Relaxed structures from a DFT study of an α-In2Se3-type monolayer of In2Se2Te (Se-In-Te-In-Se from the bottom)

They can include metastable forms, forms that only their symmetry keeps from distorting, and reference structures, such as a clean host or a free molecule. Many lattices were held, and may come from another functional.

A free-standing sheet (2 In, 2 Se and 1 Te atoms), loosely relaxed in r2SCAN+rVV10 with the lattice free:
5
Lattice="3.5545 -2.0522 0 3.5545 2.0522 0 0 0 21" pbc="T T F"
Se 0 0 6.971
In 2.37 0 8.182
Te 2.37 0 10.89
In 4.739 0 12.769
Se 0 0 14.06

A free-standing sheet (2 In, 2 Se and 1 Te atoms), relaxed in r2SCAN+rVV10 with the lattice free:
5
Lattice="3.5571 -2.0537 0 3.5571 2.0537 0 0 0 22" pbc="T T F"
Se 0 0 7.458
In 2.371 0 8.667
Te 2.371 0 11.376
In 4.743 0 13.253
Se 0 0 14.542

A free-standing sheet (2 In, 2 Se and 1 Te atoms), relaxed in r2SCAN+rVV10:
5
Lattice="3.5571 -2.0537 0 3.5571 2.0537 0 0 0 22" pbc="T T F"
Se 5.691 0 7.696
In 0.949 0 8.967
Te 3.32 0 11
In 5.691 0 13.033
Se 0.949 0 14.304

A free-standing sheet (2 In, 2 Se and 1 Te atoms), relaxed in r2SCAN+rVV10:
5
Lattice="3.5571 -2.0537 0 3.5571 2.0537 0 0 0 22" pbc="T T F"
Se 3.558 -2.052 7.464
In 2.372 0.002 8.673
Te 2.371 -0.001 11.383
In 4.742 -0.001 13.259
Se 3.556 2.053 14.548

A free-standing sheet (2 In, 2 Se and 1 Te atoms), relaxed in r2SCAN+rVV10:
5
Lattice="3.5571 -2.0537 0 3.5571 2.0537 0 0 0 22" pbc="T T F"
Se 5.781 0 7.65
In 1.013 0 8.907
Te 2.96 0 11.003
In 5.821 0 13.084
Se 1.026 0 14.356

A free-standing sheet (2 In, 2 Se and 1 Te atoms), relaxed in r2SCAN+rVV10:
5
Lattice="3.5571 -2.0537 0 3.5571 2.0537 0 0 0 22" pbc="T T F"
Se 2.846 0 7.46
In 5.217 0 8.667
Te 5.217 0 11.376
In 2.846 0 13.252
Se 0.474 0 14.54

A free-standing sheet (2 In, 2 Se and 1 Te atoms), relaxed in r2SCAN+rVV10 with the lattice free:
5
Lattice="3.5002 -2.0208 0 3.5002 2.0208 0 0 0 22" pbc="T T F"
Se 5.6 0 7.643
In 0.933 0 8.943
Te 3.267 0 11
In 5.6 0 13.057
Se 0.933 0 14.357

A free-standing sheet (2 In, 2 Se and 1 Te atoms), relaxed in r2SCAN+rVV10 with the lattice free:
5
Lattice="3.552 -2.0508 0 3.5212 1.9974 0 0 0 22" pbc="T T F"
Se 5.718 -0.109 7.62
In 0.99 -0.127 8.903
Te 2.98 0.16 11
In 5.786 -0.023 13.097
Se 1.03 -0.026 14.38

A free-standing sheet (2 In, 2 Se and 1 Te atoms), relaxed in r2SCAN+rVV10 with the lattice free:
5
Lattice="3.5452 -2.0182 0 3.5452 2.0182 0 0 0 22" pbc="T T F"
Se 5.742 0 7.626
In 0.983 0 8.907
Te 2.957 0 10.994
In 5.823 0 13.093
Se 1.039 0 14.38

A free-standing sheet (2 In, 2 Se and 1 Te atoms), relaxed in r2SCAN+rVV10 with the lattice free:
5
Lattice="3.5607 -2.0558 0 3.5607 2.0558 0 0 0 22" pbc="T T F"
Se 2.849 0 7.463
In 5.222 0 8.667
Te 5.222 0 11.377
In 2.849 0 13.251
Se 0.475 0 14.537

A free-standing sheet (2 In, 2 Se and 1 Te atoms), relaxed in r2SCAN+rVV10:
5
Lattice="3.5571 -2.0537 0 3.5571 2.0537 0 0 0 22" pbc="T T F"
Se 5.76 -0.052 7.645
In 1.006 -0.101 8.91
Te 2.999 0.185 11
In 5.808 0.001 13.09
Se 1.028 -0.033 14.355

A free-standing sheet (2 In, 2 Se and 1 Te atoms), relaxed in r2SCAN+rVV10 while held at one point of the path of reversal:
5
Lattice="3.5571 -2.0537 0 3.5571 2.0537 0 0 0 22" pbc="T T F"
Se 5.76 -0.053 7.65
In 1.006 -0.102 8.915
Te 2.999 0.188 11.005
In 5.807 0.001 13.094
Se 1.028 -0.033 14.36

A free-standing sheet (2 In, 2 Se and 1 Te atoms), relaxed in r2SCAN+rVV10 while held at one point of the path of reversal:
5
Lattice="3.5571 -2.0537 0 3.5571 2.0537 0 0 0 22" pbc="T T F"
Se 5.68 -0.084 7.653
In 0.919 -0.05 8.915
Te 3.598 0.222 11
In 5.58 -0.071 13.095
Se 0.824 -0.016 14.361

A free-standing sheet (2 In, 2 Se and 1 Te atoms), relaxed in r2SCAN+rVV10:
5
Lattice="3.5571 -2.0537 0 3.5571 2.0537 0 0 0 22" pbc="T T F"
Se 5.217 0.821 7.458
In 4.031 -1.232 8.747
Te 2.846 0.821 10.624
In 2.846 0.821 13.333
Se 5.217 0.821 14.542

A free-standing sheet (2 In, 2 Se and 1 Te atoms), relaxed in r2SCAN with the lattice free:
5
Lattice="3.5773 -2.0654 0 3.5773 2.0654 0 0 0 22" pbc="T T F"
Se 0 0 7.479
In 2.385 0 8.678
Te 2.385 0 11.394
In 4.77 0 13.27
Se 0 0 14.551

A free-standing sheet (2 In, 2 Se and 1 Te atoms), relaxed in r2SCAN:
5
Lattice="3.5773 -2.0654 0 3.5773 2.0654 0 0 0 22" pbc="T T F"
Se 5.724 0 7.7
In 0.954 0 8.962
Te 3.339 0 11
In 5.724 0 13.038
Se 0.954 0 14.3

A free-standing sheet (2 In, 2 Se and 1 Te atoms), relaxed in r2SCAN:
5
Lattice="3.5773 -2.0654 0 3.5773 2.0654 0 0 0 22" pbc="T T F"
Se 3.576 -2.065 7.47
In 2.384 0 8.669
Te 2.385 -0.001 11.385
In 4.771 -0.001 13.261
Se 3.578 -2.064 14.542

A free-standing sheet (2 In, 2 Se and 1 Te atoms), relaxed in r2SCAN:
5
Lattice="3.5773 -2.0654 0 3.5773 2.0654 0 0 0 22" pbc="T T F"
Se 5.851 0 7.643
In 1.052 0 8.887
Te 2.944 0 11.013
In 5.838 0 13.096
Se 1.009 0 14.361

A free-standing sheet (2 In, 2 Se and 1 Te atoms), relaxed in r2SCAN:
5
Lattice="3.5773 -2.0654 0 3.5773 2.0654 0 0 0 22" pbc="T T F"
Se 2.862 0 7.466
In 5.247 0 8.663
Te 5.247 0 11.378
In 2.862 0 13.254
Se 0.477 0 14.534

A free-standing sheet (2 In, 2 Se and 1 Te atoms), relaxed in r2SCAN with the lattice free:
5
Lattice="3.5194 -2.0319 0 3.5194 2.0319 0 0 0 22" pbc="T T F"
Se 5.631 0 7.652
In 0.939 0 8.943
Te 3.285 0 11
In 5.631 0 13.057
Se 0.939 0 14.348

A free-standing sheet (2 In, 2 Se and 1 Te atoms), relaxed in r2SCAN with the lattice free:
5
Lattice="3.5761 -2.0646 0 3.5402 2.0026 0 0 0 22" pbc="T T F"
Se 5.756 -0.123 7.617
In 0.998 -0.143 8.892
Te 2.973 0.172 11
In 5.834 -0.025 13.108
Se 1.044 -0.027 14.383

A free-standing sheet (2 In, 2 Se and 1 Te atoms), relaxed in r2SCAN with the lattice free:
5
Lattice="3.566 -2.0279 0 3.566 2.0279 0 0 0 22" pbc="T T F"
Se 5.793 0 7.623
In 1.004 0 8.893
Te 2.948 0 10.998
In 5.857 0 13.104
Se 1.039 0 14.383

A free-standing sheet (2 In, 2 Se and 1 Te atoms), relaxed in r2SCAN with the lattice free:
5
Lattice="3.5806 -2.0673 0 3.5806 2.0673 0 0 0 22" pbc="T T F"
Se 2.864 0 7.469
In 5.252 0 8.663
Te 5.252 0 11.379
In 2.864 0 13.253
Se 0.477 0 14.531

A free-standing sheet (2 In, 2 Se and 1 Te atoms), relaxed in r2SCAN:
5
Lattice="3.5773 -2.0654 0 3.5773 2.0654 0 0 0 22" pbc="T T F"
Se 5.802 -0.048 7.642
In 1.019 -0.104 8.898
Te 2.992 0.2 11
In 5.846 -0.004 13.102
Se 1.035 -0.044 14.358

A free-standing sheet (2 In, 2 Se and 1 Te atoms), relaxed in r2SCAN while held at one point of the path of reversal:
5
Lattice="3.5773 -2.0654 0 3.5773 2.0654 0 0 0 22" pbc="T T F"
Se 5.804 -0.047 7.647
In 1.019 -0.103 8.903
Te 2.992 0.203 11.005
In 5.844 -0.007 13.107
Se 1.034 -0.046 14.362

A free-standing sheet (2 In, 2 Se and 1 Te atoms), relaxed in PBEsol with the lattice free:
5
Lattice="3.5452 -2.0468 0 3.5452 2.0468 0 0 0 22" pbc="T T F"
Se 0 0 7.472
In 2.363 0 8.686
Te 2.363 0 11.402
In 4.727 0 13.259
Se 0 0 14.553

A free-standing sheet (2 In, 2 Se and 1 Te atoms), relaxed in PBEsol:
5
Lattice="3.5452 -2.0468 0 3.5452 2.0468 0 0 0 22" pbc="T T F"
Se 5.672 0 7.679
In 0.945 0 8.954
Te 3.309 0 11
In 5.672 0 13.046
Se 0.945 0 14.321

A free-standing sheet (2 In, 2 Se and 1 Te atoms), relaxed in PBEsol:
5
Lattice="3.5452 -2.0468 0 3.5452 2.0468 0 0 0 22" pbc="T T F"
Se 3.545 -2.04 7.465
In 2.362 0.007 8.679
Te 2.364 -0.003 11.396
In 4.727 -0.006 13.252
Se 3.546 2.041 14.547

A free-standing sheet (2 In, 2 Se and 1 Te atoms), relaxed in PBEsol:
5
Lattice="3.5452 -2.0468 0 3.5452 2.0468 0 0 0 22" pbc="T T F"
Se 5.743 0 7.674
In 0.993 0 8.939
Te 2.987 0 10.999
In 5.796 0 13.056
Se 1.025 0 14.333

A free-standing sheet (2 In, 2 Se and 1 Te atoms), relaxed in PBEsol:
5
Lattice="3.5452 -2.0468 0 3.5452 2.0468 0 0 0 22" pbc="T T F"
Se 2.836 0 7.463
In 5.2 0 8.677
Te 5.2 0 11.39
In 2.836 0 13.242
Se 0.473 0 14.536

A free-standing sheet (2 In, 2 Se and 1 Te atoms), relaxed in PBEsol with the lattice free:
5
Lattice="3.5285 -2.0372 0 3.504 1.9947 0 0 0 22" pbc="T T F"
Se 5.683 -0.087 7.637
In 0.981 -0.102 8.931
Te 3.002 0.142 11
In 5.731 -0.024 13.069
Se 1.012 -0.028 14.363

A free-standing sheet (2 In, 2 Se and 1 Te atoms), relaxed in PBEsol with the lattice free:
5
Lattice="3.4702 -2.0035 0 3.469 2.0015 0 0 0 22" pbc="T T F"
Se 5.562 -0.007 7.611
In 0.936 -0.008 8.929
Te 3.195 0.024 11
In 5.563 -0.007 13.071
Se 0.935 -0.006 14.389

A free-standing sheet (2 In, 2 Se and 1 Te atoms), relaxed in PBEsol with the lattice free:
5
Lattice="3.5251 -2.0101 0 3.5251 2.0101 0 0 0 22" pbc="T T F"
Se 5.695 0 7.642
In 0.966 0 8.935
Te 2.979 0 10.991
In 5.779 0 13.068
Se 1.032 0 14.364

A free-standing sheet (2 In, 2 Se and 1 Te atoms), relaxed in PBEsol with the lattice free:
5
Lattice="3.5505 -2.0499 0 3.5505 2.0499 0 0 0 22" pbc="T T F"
Se 2.84 0 7.467
In 5.207 0 8.677
Te 5.207 0 11.391
In 2.84 0 13.241
Se 0.473 0 14.532

A free-standing sheet (2 In, 2 Se and 1 Te atoms), relaxed in PBEsol:
5
Lattice="3.5452 -2.0468 0 3.5452 2.0468 0 0 0 22" pbc="T T F"
Se 5.735 -0.047 7.669
In 0.996 -0.088 8.941
Te 3.023 0.165 11
In 5.774 0 13.059
Se 1.017 -0.03 14.331

A free-standing sheet (2 In, 2 Se and 1 Te atoms), relaxed in PBEsol while held at one point of the path of reversal:
5
Lattice="3.5452 -2.0468 0 3.5452 2.0468 0 0 0 22" pbc="T T F"
Se 5.733 -0.05 7.673
In 0.995 -0.092 8.945
Te 3.023 0.17 11.005
In 5.774 0.001 13.065
Se 1.018 -0.028 14.336

A free-standing sheet (2 In, 2 Se and 1 Te atoms), relaxed in PBEsol while held at one point of the path of reversal:
5
Lattice="3.5452 -2.0468 0 3.5452 2.0468 0 0 0 22" pbc="T T F"
Se 5.661 -0.068 7.677
In 0.914 -0.037 8.948
Te 3.568 0.178 10.999
In 5.572 -0.059 13.064
Se 0.829 -0.015 14.336

A free-standing sheet (2 In, 2 Se and 1 Te atoms), relaxed in PBEsol:
5
Lattice="3.5452 -2.0468 0 3.5452 2.0468 0 0 0 22" pbc="T T F"
Se 5.2 0.819 7.459
In 4.018 -1.228 8.754
Te 2.836 0.819 10.611
In 2.836 0.819 13.327
Se 5.2 0.819 14.541

A free-standing sheet (2 In, 2 Se and 1 Te atoms), relaxed in LDA with the lattice free:
5
Lattice="3.5116 -2.0274 0 3.5116 2.0274 0 0 0 22" pbc="T T F"
Se 0 0 7.496
In 2.341 0 8.699
Te 2.341 0 11.397
In 4.682 0 13.246
Se 0 0 14.534

A free-standing sheet (2 In, 2 Se and 1 Te atoms), relaxed in LDA:
5
Lattice="3.5116 -2.0274 0 3.5116 2.0274 0 0 0 22" pbc="T T F"
Se 3.513 -2.023 7.487
In 2.342 0.005 8.69
Te 2.341 -0.003 11.389
In 4.681 -0.004 13.237
Se 3.51 2.024 14.525

A free-standing sheet (2 In, 2 Se and 1 Te atoms), relaxed in LDA:
5
Lattice="3.5116 -2.0274 0 3.5116 2.0274 0 0 0 22" pbc="T T F"
Se 5.68 0 7.7
In 0.977 0 8.961
Te 2.976 0 10.997
In 5.738 0 13.035
Se 1.016 0 14.306

A free-standing sheet (2 In, 2 Se and 1 Te atoms), relaxed in LDA:
5
Lattice="3.5116 -2.0274 0 3.5116 2.0274 0 0 0 22" pbc="T T F"
Se 2.809 0 7.484
In 5.15 0 8.685
Te 5.15 0 11.383
In 2.809 0 13.23
Se 0.468 0 14.516

A free-standing sheet (2 In, 2 Se and 1 Te atoms), relaxed in LDA with the lattice free:
5
Lattice="3.4956 -2.0182 0 3.4734 1.9797 0 0 0 22" pbc="T T F"
Se 5.629 -0.08 7.665
In 0.971 -0.094 8.952
Te 2.99 0.134 11
In 5.673 -0.023 13.048
Se 0.999 -0.027 14.335

A free-standing sheet (2 In, 2 Se and 1 Te atoms), relaxed in LDA with the lattice free:
5
Lattice="3.4406 -1.9864 0 3.4402 1.9857 0 0 0 22" pbc="T T F"
Se 5.507 -0.001 7.638
In 0.92 0 8.948
Te 3.203 0.004 11
In 5.506 -0.003 13.052
Se 0.919 -0.002 14.362

A free-standing sheet (2 In, 2 Se and 1 Te atoms), relaxed in LDA with the lattice free:
5
Lattice="3.4672 -1.9957 0 3.4672 1.9957 0 0 0 22" pbc="T T F"
Se 5.61 0 7.655
In 0.969 0 8.948
Te 2.991 0 11.001
In 5.631 0 13.051
Se 0.98 0 14.346

A free-standing sheet (2 In, 2 Se and 1 Te atoms), relaxed in LDA with the lattice free:
5
Lattice="3.5169 -2.0305 0 3.5169 2.0305 0 0 0 22" pbc="T T F"
Se 2.814 0 7.488
In 5.158 0 8.686
Te 5.158 0 11.383
In 2.814 0 13.228
Se 0.469 0 14.512

A free-standing sheet (2 In, 2 Se and 1 Te atoms), relaxed in LDA:
5
Lattice="3.5116 -2.0274 0 3.5116 2.0274 0 0 0 22" pbc="T T F"
Se 5.676 -0.045 7.696
In 0.984 -0.082 8.962
Te 3.01 0.155 11
In 5.713 0 13.038
Se 1.005 -0.027 14.304

A free-standing sheet (2 In, 2 Se and 1 Te atoms), relaxed in LDA:
5
Lattice="3.5116 -2.0274 0 3.5116 2.0274 0 0 0 22" pbc="T T F"
Se 5.62 -0.001 7.7
In 0.938 -0.001 8.97
Te 3.269 0.005 11
In 5.621 -0.001 13.03
Se 0.938 -0.001 14.3

A free-standing sheet (2 In, 2 Se and 1 Te atoms), relaxed in LDA while held at one point of the path of reversal:
5
Lattice="3.5116 -2.0274 0 3.5116 2.0274 0 0 0 22" pbc="T T F"
Se 5.675 -0.048 7.7
In 0.983 -0.085 8.966
Te 3.011 0.159 11.005
In 5.713 0 13.044
Se 1.005 -0.026 14.309

A free-standing sheet (2 In, 2 Se and 1 Te atoms), relaxed in LDA:
5
Lattice="3.5116 -2.0274 0 3.5116 2.0274 0 0 0 22" pbc="T T F"
Se 5.15 0.811 7.481
In 3.98 -1.216 8.769
Te 2.809 0.811 10.618
In 2.809 0.811 13.316
Se 5.15 0.811 14.519

A free-standing sheet (2 In, 2 Se and 1 Te atoms), relaxed in LDA while held at one point of the path of reversal:
5
Lattice="3.5116 -2.0274 0 3.5116 2.0274 0 0 0 22" pbc="T T F"
Se 5.613 -0.067 7.704
In 0.921 -0.041 8.968
Te 3.494 0.197 11
In 5.525 -0.065 13.042
Se 0.834 -0.023 14.31

A free-standing sheet (4 In, 4 Se and 2 Te atoms), loosely relaxed in r2SCAN+rVV10:
10
Lattice="7.1142 -4.1074 0 3.5571 2.0537 0 0 0 22" pbc="T T F"
Se 5.875 0.182 7.618
Se 9.425 -1.819 7.671
In 4.649 -1.767 8.944
In 1.132 0.228 8.865
Te 6.639 -2.054 11.035
Te 3.079 -0.009 10.968
In 9.442 -1.859 13.121
In 5.915 0.139 13.062
Se 1.132 0.188 14.328
Se 4.656 -1.838 14.382

A free-standing sheet (2 In, 2 Se and 1 Te atoms), loosely relaxed in r2SCAN+rVV10:
5
Lattice="3.5571 -2.0537 0 3.5571 2.0537 0 0 0 22" pbc="T T F"
Se 5.742 -0.009 7.648
In 0.983 0.039 8.909
Te 2.951 -0.219 11.001
In 5.78 -0.066 13.086
Se 0.992 -0.032 14.352
